Calculated properties

With r2SCAN on HSE06 geometries, we obtain for a complex of hafnium on the silicon site and copper in an interstitial position (Hf_Si–Cuᵢ) in α-quartz silica (charge 0, spin 1/2, about C1 symmetry, nucleus: O with 2 Si at 1.63 to 1.64 Å and 1 Cu at 2.17 Å, 2.17 Å from the atom with the most spin) (remark: this charge is never the stable one; in a test radical the isotropic part was over 25% off the all-electron value) an isotropic ¹⁷O hyperfine coupling a of -28.2 MHz and an axial ¹⁷O hyperfine coupling b (A∥ = a + 2b) of -2.33 MHz.

With rev-vdW-DF2//r2SCAN+rVV10, we obtain for the reaction Zn(N2H4)* + N2H4(g) → Zn(N2H4)2* at a top Zn atom (originally bonded to 5 F) on (110) ZnF₂ (surface unit cell of 1.65 nm²) (remark: not checked against measurements; a state may be metastable) a reaction energy of the ligand's uptake of -0.72 eV.

Calculations on Al on Hf's site next to interstitial Cu in monoclinic HfO2 [P21/c] (charge +3, spin 1/2, about C1 symmetry, nucleus: Hf with 7 O at 2.01 to 2.31 Å, 2.14 Å from the atom with the most spin) with DD-PBE0 on HSE06 geometries yield a net spin on the atom (in its Voronoi cell) of -0.012 electrons.

With r2SCAN+rVV10, we obtain for a Ge dangling bond (backed by two Si and one Ge) near the interface of SiO2 on relaxed Si0.75Ge0.25(001) (1.4 Å into the Si0.75Ge0.25 from interface 1, total charge 0, reaction: Ge• + H2 → Ge-H + H) (remark: one path at one site in one model; the same calculation in HSE06 missed its lab check) a reaction energy from separated reactants to separated products of 1.56 eV.

With RPBE//rev-vdW-DF2, we obtain for the reaction NH3* + O* → NH2* + OH* on Al-terminated NiAl(100) (remark: a lower minimum lies just before the saddle) an activation barrier from the separately adsorbed reactants of 0.10 eV.

Calculations on a complex of aluminum on the zinc site and nitrogen on the oxygen site (Al_Zn–N_O) in wurtzite zinc oxide [P6₃mc, #186] (ground-state configuration in each charge state) with hybrid DFT (HSE06) (remark: the pair may not be bound; not checked against measurements) yield a relaxation volume (charge +1, Fermi level at the valence band top) of -0.7 Å³, a relaxation volume (charge +1, Fermi level at the conduction band bottom) of 1.9 Å³, a slope of the formation energy with tensile biaxial strain in the (001) plane (charge +1, Fermi level at the valence band top) of -46 meV/% and a slope of the formation energy with tensile strain under uniaxial stress along [100] (charge +1, Fermi level at the valence band top) of -13 meV/%.

With ωB97X-D3(BJ), we obtain for SnCl₂ + SiF₂ → Sn(SiClF₂)Cl (insertion, gas phase) a Hirshfeld charge on the Sn in the product of 0.38 e and a Hirshfeld charge on the Si in the product of 0.33 e.

Calculations on the gas-phase dissociative electron attachment e⁻ + GaCl2(OiPr) → GaCl2 + OiPr⁻ with CCSD(T)//ωB97X-D3(BJ) (remark: not checked against measurements) yield a thermochemical threshold energy at 0 K of 2.11 eV.